DFT results

With r2SCAN+rVV10, we obtain for C2H12F6N2O6P2U2 (P-1) a calculated least direct gap of 0.98 eV and a calculated band gap with spin-orbit coupling of 0.86 eV.
With HSE, we obtain for cesium hexabromotungstate(V) (#160) a calculated least direct gap of 1.24 eV.
Calculations on Cs2UO2F4 (#12) with r²SCAN yield a calculated least direct gap of 2.93 eV and a calculated band gap with spin-orbit coupling of 2.61 eV.
With HSE, we obtain for MgVN2 (#13) a calculated least direct gap of 1.63 eV.
Calculations on BaIn(BF4)F2 (P1) with r²SCAN yield a calculated least direct gap of 4.45 eV.
Calculations on Cs6AgCl5 (#12) with HSE yield a calculated least direct gap of 3.21 eV and a calculated band gap with spin-orbit coupling of 3.18 eV.
Calculations on Tl3TeO3F3 (#160) with HSE yield a calculated least direct gap of 4.09 eV, a calculated band gap with spin-orbit coupling of 3.91 eV and a calculated least direct gap with spin-orbit coupling of 4.02 eV.
With HSE, we obtain for Mn2OCl2 (#70) a calculated least direct gap of 3.95 eV.
With r²SCAN, we obtain for KEuMnH6 (F-43m) a calculated least direct gap of 0.13 eV.
Calculations on Ba2YCu2CoO7 (Pmmm) with HSE yield a calculated least direct gap of 1.80 eV.
With HSE, we obtain for FrCdCl3 (#221) a calculated least direct gap of 3.66 eV, a calculated band gap with spin-orbit coupling of 3.14 eV and a calculated least direct gap with spin-orbit coupling of 3.48 eV.
With HSE, we obtain for C12H21NO2 (#2) a calculated least direct gap of 4.27 eV and a calculated band gap with spin-orbit coupling of 4.25 eV.
With HSE, we obtain for zinc gallate (#74) a calculated least direct gap of 3.37 eV and a calculated band gap with spin-orbit coupling of 3.37 eV.
Calculations on LaInTe2 (#160) with HSE yield a calculated least direct gap of 1.86 eV, a calculated band gap with spin-orbit coupling of 0.70 eV and a calculated least direct gap with spin-orbit coupling of 1.75 eV.
Calculations on Er5Mo2O12 (#5) with HSE (remark: 4f levels left out) yield a calculated least direct gap of 1.51 eV.
With HSE, we obtain for LiBa2Si3 (#70) a calculated least direct gap of 0.36 eV, a calculated band gap with spin-orbit coupling of 0.34 eV and a calculated least direct gap with spin-orbit coupling of 0.36 eV.
With HSE, we obtain for Ag2Al2TeSe3 (#5) a calculated least direct gap of 2.20 eV, a calculated band gap with spin-orbit coupling of 2.11 eV and a calculated least direct gap with spin-orbit coupling of 2.11 eV.
With HSE, we obtain for BaCr2AsO10 (#2) a calculated least direct gap of 4.12 eV and a calculated band gap with spin-orbit coupling of 4.08 eV.
Calculations on Zn2Ni11O13 (#71) with HSE yield a calculated least direct gap of 4.18 eV.
Calculations on CdGa2I6 (#146) with HSE yield a calculated least direct gap of 3.09 eV, a calculated band gap with spin-orbit coupling of 2.43 eV and a calculated least direct gap with spin-orbit coupling of 2.88 eV.
With HSE, we obtain for CuHPO3·2H2O (#14) a calculated least direct gap of 4.40 eV.
Calculations on C13H11NOS (#4) with HSE yield a calculated least direct gap of 4.45 eV and a calculated band gap with spin-orbit coupling of 4.43 eV.
Calculations on CoC2O4·4H2O (#2) with HSE yield a calculated least direct gap of 4.32 eV.
Calculations on RbKSb2S4 (#5) with HSE yield a calculated least direct gap of 2.40 eV, a calculated band gap with spin-orbit coupling of 2.26 eV and a calculated least direct gap with spin-orbit coupling of 2.26 eV.